Computed values

Within r2SCAN, CrO4Pd (Cmcm, No. 63) is found to have a distance to the next valence band of its spin of 0.01 eV.
Within r²SCAN+U+rVV10, Br5KMnZn (C2/c, No. 15) is found to have a distance to the next valence band of its spin of 0.00 eV.
FeNa4O6Sb (C2, No. 5) was studied in r²SCAN+U, where its distance to the next valence band of its spin equals 0.03 eV.
Cl8Co2NaRb (P1, No. 1) was studied in r²SCAN+U+rVV10, where its distance to the next valence band of its spin equals 0.00 eV.
Within r2SCAN, Cu2GdO4Sc (P-3m1, No. 164) is found to have a distance to the next valence band of its spin of 0.00 eV.
Within r²SCAN+U, TiV2MoO6 (R3) is found to have a distance to the next valence band of its spin of 0.00 eV.
BiFe2GaO6 (C2/c) was studied in r²SCAN+U, where its distance to the next valence band of its spin equals 0.18 eV.
Within r2SCAN, AmLi6O6 (R-3m, No. 166) is found to have a distance to the next valence band of its spin of 0.00 eV.
Within r²SCAN+rVV10, PaPm3Rb3S8 (R-3m, No. 166) is found to have a distance to the next valence band of its spin of 2.25 eV and a distance to the valence top of the other spin of 2.28 eV.
Co5Li4O12Sn (C2/m, No. 12) was studied in r²SCAN+U, where its distance to the next valence band of its spin equals 0.01 eV.
Within r²SCAN+U, Cd2CrGa3O8 (R-3m, No. 166) is found to have a distance to the next valence band of its spin of 0.03 eV.
Pb2MnSnBr8 (P2/m) was studied in r²SCAN+U+rVV10, where its distance to the next valence band of its spin equals 0.29 eV.
Ca2NbO6Pd (P21/m, No. 11) was studied in r2SCAN, where its distance to the next valence band of its spin equals 0.00 eV.
Within r²SCAN+rVV10, GeS4Tl2U (P2/m, No. 10) is found to have a distance to the next valence band of its spin of 0.39 eV.
BaGd2O10Si3 (P21/m, No. 11) was studied in r2SCAN, where its distance to the next valence band of its spin equals 0.00 eV.
Within r²SCAN+U, LiO6Si2V pyroxene is found to have a distance to the next valence band of its spin of 0.01 eV.
Within r²SCAN+rVV10, Eu2PbSnTe4 (P4/mmm, No. 123) is found to have a distance to the next valence band of its spin of 0.00 eV.
Within r2SCAN, IrK2O12Te3 (C2/m, No. 12) is found to have a distance to the next valence band of its spin of 0.19 eV.
Within r2SCAN, Cs2O12RhU3 (R-3m, No. 166) is found to have a distance to the next valence band of its spin of 0.00 eV.
CrTa2O5N (Pc) was studied in r²SCAN+U, where its distance to the next valence band of its spin equals 0.00 eV.
Within r²SCAN+U, Cs2MnSn3O8 (R3m) is found to have a distance to the next valence band of its spin of 0.11 eV.
Within r²SCAN+rVV10, At2Co (I-42d, No. 122) is found to have a distance to the next valence band of its spin of 0.03 eV.
Within r²SCAN+U, Cr2FeKO8 (C2/m, No. 12) is found to have a distance to the next valence band of its spin of 0.08 eV.
Within r²SCAN+U, Li2MnO12P4 (Pnma, No. 62) is found to have a distance to the next valence band of its spin of 0.00 eV.